First-principles data

Within DFT (r2SCAN), Fe3Sb [P63/mmc] is found to have a total magnetic moment per atom of 2.0 μ_B/atom.